compound, symmetry, case, functional, remark, result
Ag6ZnSn2, Immm, -, PBEsol, -, density of states N(E) averaged over approximately EF ± 0.2 eV 0.318 states/eV per atom; shear modulus (VRH average) 18.02 GPa; VRH-averaged elastic modulus E 50.65 GPa; Poisson's ratio (Hill) 0.405; longitudinal sound speed in the polycrystalline material 3.473 km/s; isotropic aggregate VS 1.386 km/s
MgTi5, P-6m2, "(11-20) surface, 8.8 Å film", SG4, -, density of states N(E) averaged over approximately EF ± 0.2 eV 1.274 states/eV per atom
tetragonal Ag3Cu, P4/mmm, -, HSE03, -, density of states N(E) averaged over approximately EF ± 0.2 eV 0.236 states/eV per atom; mean Fermi velocity ⟨vF⟩ 13.03 10⁵ m/s
trigonal AuBiInNi3, P3m1, -, LDA, -, density of states N(E) averaged over approximately EF ± 0.2 eV 0.444 states/eV per atom
tetragonal C4MoNb2Ti, I-4m2, -, PBEsol, -, density of states N(E) averaged over approximately EF ± 0.2 eV 0.400 states/eV per atom; shear modulus (VRH average) 210.7 GPa; VRH-averaged elastic modulus E 518.1 GPa; C11 692.3 GPa; C12 134.6 GPa; C13 129.7 GPa
NiSi2Sr, -, "(11-20)-cut slab, about 10 Å thick (on the ordered crystal's own axes), with Pd for the outermost Ni", HSE06, doubtful, density of states N(E) averaged over approximately EF ± 0.2 eV 0.260 states/eV per atom
tetragonal CNO2Sc4(100) slab, I4/mmm, 11.2 Å film, LDA, -, density of states N(E) averaged over approximately EF ± 0.2 eV 0.166 states/eV per atom
orthorhombic CaGa2Sn(001) slab, Pnma, 11.3 Å film, AM05, doubtful, density of states N(E) averaged over approximately EF ± 0.2 eV 0.407 states/eV per atom
tetragonal Nb5Se2, I4/mmm, "two-dimensional (2D) nanosheet, 2 layers", MS-B86bl, -, density of states N(E) averaged over approximately EF ± 0.2 eV 0.753 states/eV per atom
tetragonal PdPt5, P4/mmm, -, PBEsol, -, density of states N(E) averaged over approximately EF ± 0.2 eV 1.821 states/eV per atom
tetragonal HfMn2Ta, P4/mmm, -, BEEF-vdW, -, density of states N(E) averaged over approximately EF ± 0.2 eV 0.778 states/eV per atom; mean Fermi velocity ⟨vF⟩ 3.758 10⁵ m/s; spin polarization near the Fermi level -20.01 %; maximum local spin moment 0.310 Bohr magnetons
Y3Ru2Zn, P4/mmm, "(110) surface, 9.6 Å film", r²SCAN+SOC, doubtful, density of states N(E) averaged over approximately EF ± 0.2 eV 0.756 states/eV per atom
monoclinic Au4Pd3Sc2, C2/m, -, BLYP, -, density of states N(E) averaged over approximately EF ± 0.2 eV 0.495 states/eV per atom
TlFeSe2, C2/m, -, r2SCAN, not the ground state; doubtful, density of states N(E) averaged over approximately EF ± 0.2 eV 0.670 states/eV per atom
orthorhombic AsTaTe(001) slab, Immm, 12.9 Å film, MS0, doubtful, density of states N(E) averaged over approximately EF ± 0.2 eV 0.620 states/eV per atom
tetragonal Cu2LaZn4, I4/mmm, -, HSEsol, -, density of states N(E) averaged over approximately EF ± 0.2 eV 0.247 states/eV per atom
orthorhombic CHfN4Zr4(010) slab, Imm2, 9.1 Å film, HSE03, -, density of states N(E) averaged over approximately EF ± 0.2 eV 0.273 states/eV per atom
tetragonal GeScTb(100) slab, I4/mmm, 8.4 Å film, PBEsol, -, density of states N(E) averaged over approximately EF ± 0.2 eV 3.463 states/eV per atom; spin polarization near the Fermi level -56.63 %; maximum local spin moment 5.924 Bohr magnetons
rhombohedral MoTa4(10-11) slab, R-3m, 11.5 Å film, r²SCAN+rVV10, -, density of states N(E) averaged over approximately EF ± 0.2 eV 0.973 states/eV per atom
Ca2Mg3Y, P4/mmm, "(110) surface, 5.4 Å film", HSE06, doubtful, density of states N(E) averaged over approximately EF ± 0.2 eV 0.730 states/eV per atom
tetragonal tantalum diarsenide(110) slab, I4/mmm, 9.6 Å film, r2SCAN, -, density of states N(E) averaged over approximately EF ± 0.2 eV 0.314 states/eV per atom
rhombohedral NbSeTe, R3m, "two-dimensional (2D) nanosheet, 1 layer", rVV10, -, density of states N(E) averaged over approximately EF ± 0.2 eV 1.077 states/eV per atom
orthorhombic B2Hf2In(110) slab, Cmmm, 12.1 Å film, HSE06, -, density of states N(E) averaged over approximately EF ± 0.2 eV 0.261 states/eV per atom
tetragonal AgTaZr, P4/nmm, -, r2SCAN, -, density of states N(E) averaged over approximately EF ± 0.2 eV 0.858 states/eV per atom
YCu2Zn, Pnma, "(100) surface, 3.4 Å film", MVS, doubtful, density of states N(E) averaged over approximately EF ± 0.2 eV 0.608 states/eV per atom
monoclinic Fe2Pd5(001) slab, C2/c, 10.5 Å film, PBEsol, -, density of states N(E) averaged over approximately EF ± 0.2 eV 0.854 states/eV per atom; spin polarization near the Fermi level -63.88 %
hexagonal CeInPt(10-10) slab, P-62m, 13.0 Å film, r2SCAN, -, density of states N(E) averaged over approximately EF ± 0.2 eV 2.174 states/eV per atom
BiInO2, -, "(10-10)-cut slab, about 9 Å thick (on the ordered crystal's own axes)", PBEsol, -, density of states N(E) averaged over approximately EF ± 0.2 eV 0.194 states/eV per atom
tetragonal Mo2Ta5(100) slab, I4/mmm, 6.4 Å film, PBEsol, -, density of states N(E) averaged over approximately EF ± 0.2 eV 0.976 states/eV per atom
LaNiGe, P63/mmc, "(11-20) surface, 4.1 Å film", HISS, -, density of states N(E) averaged over approximately EF ± 0.2 eV 0.969 states/eV per atom
HfTiMoPd, P4mm, "(110) surface, 4.6 Å film", mBEEF, -, density of states N(E) averaged over approximately EF ± 0.2 eV 1.016 states/eV per atom
Ba4Sr4Ca5, I4/m, "(101) surface, 5.5 Å film", SOGGA, -, density of states N(E) averaged over approximately EF ± 0.2 eV 1.554 states/eV per atom